Simulation summary

Calculations on Tl5PSe4Cl2 (Amm2) with r2SCAN+rVV10 yield an electrons per atom (filled shells, Tl 6s) of 1.9, a band centre from the valence band top (filled shells, Tl 6s) of -4.41 eV, an electrons per atom (filled shells, Tl 6p) of 0.9, an electrons per atom (filled shells, P 3p) of 3.0, an electrons per atom (filled shells, Se 4p) of 4.4 and a band centre from the valence band top (filled shells, Se 4p) of -2.25 eV.

Calculations on Ca5 In1 Mg2 (Pbam) with r2SCAN yield an electrons per atom (filled shells, In 5s) of 1.7, a band centre from the Fermi level (filled shells, In 5s) of -5.21 eV, an electrons per atom (filled shells, In 5p) of 3.7 and a band centre from the Fermi level (filled shells, In 5p) of -1.24 eV.

Calculations on AgHg2GaF8 (C2/m) with r2SCAN yield an electrons per atom (filled shells, Ag 4d) of 9.9, a band centre from the valence band top (filled shells, Ag 4d) of -1.07 eV, an electrons per atom (filled shells, Hg 5d) of 9.9, a band centre from the valence band top (filled shells, Hg 5d) of -5.52 eV, an electrons per atom (filled shells, Ga 4s) of 0.4 and a band centre from the valence band top (filled shells, Ga 4s) of -7.71 eV.

With r2SCAN, we obtain for La1 Nb2 O7 Rb2 (Cmcm) an electrons per atom (filled shells, Nb 4d) of 2.7, a band centre from the Fermi level (filled shells, Nb 4d) of -6.42 eV, an electrons per atom (filled shells, O 2p) of 4.9 and a band centre from the Fermi level (filled shells, O 2p) of -5.74 eV.

With r2SCAN, we obtain for F6 O4 Sn1 Zr3 (Fm-3m) an electrons per atom (filled shells, Zr 4d) of 1.6, a band centre from the valence band top (filled shells, Zr 4d) of -5.36 eV, an electrons per atom (filled shells, Sn 5s) of 1.9, a band centre from the valence band top (filled shells, Sn 5s) of -4.40 eV, an electrons per atom (filled shells, Sn 5p) of 0.7 and a band centre from the valence band top (filled shells, Sn 5p) of -4.71 eV.

With r2SCAN, we obtain for Ge4 Ir2 La3 Pt2 (Immm) an electrons per atom (filled shells, La 5d) of 2.0, a band centre from the Fermi level (filled shells, La 5d) of -2.83 eV, an electrons per atom (filled shells, La 4f) of 0.2, a band centre from the Fermi level (filled shells, La 4f) of -2.06 eV, an electrons per atom (filled shells, Ir 5d) of 8.0 and a band centre from the Fermi level (filled shells, Ir 5d) of -3.23 eV.

With r2SCAN, we obtain for Ni1 Pt1 (P1) an electrons per atom (filled shells, Ni 3d) of 8.7, a band centre from the Fermi level (filled shells, Ni 3d) of -2.20 eV, an electrons per atom (filled shells, Pt 5d) of 9.0 and a band centre from the Fermi level (filled shells, Pt 5d) of -3.74 eV.

Calculations on Hf1 In1 Zr2 (P4/mmm) with r2SCAN yield an electrons per atom (filled shells, In 5p) of 2.3 and a band centre from the Fermi level (filled shells, In 5p) of -2.70 eV.

With r2SCAN+rVV10, we obtain for C18H30CoN8O10 (P-1) an electrons per atom (filled shells, N 2p) of 3.5, a band centre from the valence band top (filled shells, N 2p) of -5.77 eV, an electrons per atom (filled shells, H 1s) of 0.5 and a band centre from the valence band top (filled shells, H 1s) of -7.17 eV.

With r2SCAN, we obtain for Ag1 F6 Ge1 Na1 (P-31c) an electrons per atom (filled shells, F 2p) of 5.6 and a band centre from the valence band top (filled shells, F 2p) of -4.10 eV.

With r2SCAN+rVV10, we obtain for Na2TlInI6 (R3) an electrons per atom (filled shells, I 5p) of 5.4 and a band centre from the valence band top (filled shells, I 5p) of -1.40 eV.

With r2SCAN+rVV10, we obtain for Ba2 Bi1 Mg1 Sb1 (Cmc2_1) an electrons per atom (filled shells, Ba 5p) of 6.0, a band centre from the valence band top (filled shells, Ba 5p) of -13.46 eV, an electrons per atom (filled shells, Bi 6s) of 1.8, a band centre from the valence band top (filled shells, Bi 6s) of -9.79 eV, an electrons per atom (filled shells, Bi 6p) of 4.9 and a band centre from the valence band top (filled shells, Bi 6p) of -1.20 eV.

Calculations on Au4 Ba1 Ca4 (P4_2/n) with r2SCAN yield an electrons per atom (filled shells, Ba 5p) of 6.0, a band centre from the Fermi level (filled shells, Ba 5p) of -14.47 eV, an electrons per atom (filled shells, Au 5d) of 9.9 and a band centre from the Fermi level (filled shells, Au 5d) of -4.77 eV.

Calculations on FrBa2Zn2F9 (R3m) with r2SCAN yield an electrons per atom (filled shells, Ba 5p) of 6.0, a band centre from the valence band top (filled shells, Ba 5p) of -9.78 eV, an electrons per atom (filled shells, Zn 3d) of 10, a band centre from the valence band top (filled shells, Zn 3d) of -2.98 eV, an electrons per atom (filled shells, F 2p) of 5.8 and a band centre from the valence band top (filled shells, F 2p) of -2.10 eV.

With r2SCAN, we obtain for Pd8InAl2 (C2/m) an electrons per atom (filled shells, Pd 4d) of 9.4, a band centre from the Fermi level (filled shells, Pd 4d) of -2.94 eV, an electrons per atom (filled shells, In 5s) of 1.1, a band centre from the Fermi level (filled shells, In 5s) of -6.32 eV, an electrons per atom (filled shells, In 5p) of 2.0 and a band centre from the Fermi level (filled shells, In 5p) of -3.55 eV.

Calculations on Ba4 Hg3 Tl1 (I4/mmm) with r2SCAN yield an electrons per atom (filled shells, Tl 6p) of 3.2 and a band centre from the Fermi level (filled shells, Tl 6p) of -0.84 eV.